Simulation summary

Task: estimate the PBEsol result for MgCuO2 in Cmme (+3% uniaxial strain along [010]).
Answer: density of states within about 0.2 eV of the Fermi energy 0.260 states/eV per atom, energy difference ΔE with respect to the unstrained lattice 5.114 meV atom⁻¹ and tension-positive uniaxial stress 5.503 GPa